Calculated properties

- Ni(CH2CHCH2)2_ad → Ni(CH2CHCH2)_ad + CH2CHCH2_ad on NiSi(010) (Ni/Si-term., b < a < c): optB88-vdW//rev-vdW-DF2 (remark: this method puts whole depositions too far uphill) energy change of the surface reaction, each species adsorbed on its own -1.04 eV
- the reaction Hf(NH2)Br4* → Hf(HBr)(NH)Br3* on Hf/N-terminated HfN(100): optB88-vdW//rev-vdW-DF2 (remark: this method puts whole depositions too far uphill) energy change of the surface reaction, each species adsorbed on its own 1.70 eV
- Al(CH3)ClI* dissociating to AlClI* + CH3* on Al/Cu-terminated η2 CuAl(001) in the b < c < a axis convention: optB88-vdW//rev-vdW-DF2 (remark: this method puts whole depositions too far uphill) energy change of the surface reaction, each species adsorbed on its own 0.19 eV
- otherwise unpassivated InN(10-10) surface, reaction CH3* + H* → CH4(g) (recombinative desorption) at two bonded surface atoms (In-CH3 and N-H), 1.61 nm² cell: RPBE//r2SCAN+rVV10 (remark: not checked against measurements) reaction energy to the separated products 1.11 eV, reaction energy ΔE before by-product desorption, products adsorbed 1.21 eV, desorption energy of the gaseous product -0.10 eV
- decomposition of surface-bound CHCC(O)CHCHCC to surface-bound CHCCCHCHCC and oxygen adatom on Rh(100): RPBE//rev-vdW-DF2 (remark: not checked against measurements) energy change of the surface reaction, each species adsorbed on its own 0.14 eV
- H transfer from adsorbed SiH2CH3 to the Si/Ti-terminated C54-TiSi2(131) surface (unit cell with a < b < c) to give SiHCH3* and H*: optB88-vdW//rev-vdW-DF2 (remark: not checked against measurements) energy change of the surface reaction, each species adsorbed on its own -0.05 eV
- BH2OC(CF3)(CHC(CF3)(O))(a) → BHOC(CF3)(CHC(CF3)(O))(a) + H(a) on iridium(100): RPBE//rev-vdW-DF2 (remark: not checked against measurements; a lower, chelated state may have been missed) energy change of the surface reaction, each species adsorbed on its own -1.54 eV
- loss of one H atom from adsorbed CH3OH to the Ru(0001) surface, leaving CH3O* and H*, at a PF3 precoverage of 2.9 per nm², 1.02 nm² cell: RPBE//rev-vdW-DF2 (remark: not checked against measurements) energy change of the surface reaction, each species adsorbed on its own -0.31 eV